Computed values

Q: What does DFT-r2SCAN give for UNi4In (F-43m)?
A: The electronic density of states N(EF) with SO coupling is 1.13 per eV per atom.

Task: estimate the DFT-r2SCAN result for cubic La3Cu3Sb4 (I-43d, No. 220).
Answer: F_vib(50 K) 21 meV atom⁻¹, F_vib(100 K) 16 meV atom⁻¹, F_vib(200 K) -9 meV atom⁻¹, F_vib(298 K) -46 meV atom⁻¹, F_vib(600 K) -203 meV atom⁻¹ and F_vib(1000 K) -471 meV atom⁻¹

Q: What does HSE06 + SOC give for n-type carriers in rhombohedral Bi2Se2S (R-3m, No. 166)?
A: The thermoelectric power at 900 K and a carrier density of 1e+18 cm⁻³ is -75 μV K⁻¹, the thermoelectric power at 900 K and a carrier density of 1e+19 cm⁻³ is -159 μV K⁻¹ and the thermoelectric power at 900 K and a carrier density of 1e+20 cm⁻³ is -107 μV K⁻¹.

Task: estimate the DFT-HSE06 result for cubic VRuAs (F-43m, No. 216).
Answer: ε_inf 21.1, refr. index 4.59, n_max − n_min 0.000, below-gap reflectance 0.413 and optical polarizability 9.87 Å³ per formula unit

Q: What does HSE06 + SOC give for n-type carriers in monoclinic silver plumbite (C2/c, No. 15)?
A: The thermoelectric power at 900 K and a carrier density of 1e+18 cm⁻³ is -573 μV K⁻¹, the thermoelectric power at 900 K and a carrier density of 1e+19 cm⁻³ is -376 μV K⁻¹, the thermoelectric power at 900 K and a carrier density of 1e+20 cm⁻³ is -193 μV K⁻¹ and the thermoelectric power at 900 K and a carrier density of 1e+21 cm⁻³ is -91 μV K⁻¹.

Q: What does DFT-r2SCAN give for monoclinic InIrSe3 (C2/m, No. 12)?
A: The one-dimensional r.m.s. amplitude of vibration of indium atoms at 298 K is 0.106 Å, the one-dimensional r.m.s. amplitude of vibration of iridium atoms at 298 K is 0.073 Å and the one-dimensional r.m.s. amplitude of vibration of selenium atoms at 298 K is 0.087 Å.

Q: What does DFT-r2SCAN give for orthorhombic PbIn2S4 (Pnma, No. 62)?
A: The highest phonon frequency ω_max is 328 1/cm, the average phonon frequency ⟨ω⟩ is 165 1/cm, the Debye temperature from the mean phonon frequency is 317 K, the widest gap in the phonon density of states is 0 1/cm, the zero-point energy is 30.7 meV atom⁻¹ and the constant-volume specific heat capacity at 298 K is 0.289 J g⁻¹ K⁻¹.

Q: What does DFT-r2SCAN give for ThCu2 (P6/mmm)?
A: The centre wavenumber of the strongest Raman band is 193 1/cm.